Computed values

A Rh substitutional on Ga in IGZO in P2/m (with its cations ordered, net spin 0 μB at charge +2 and 1 μB at charge +1) was studied in r2SCAN (remark: one charge would lose its carrier to a band; this method missed its lab check), where its transition level above valence band (+2/+1) equals -0.03 eV and its transition level below conduction band (+2/+1) equals 1.82 eV.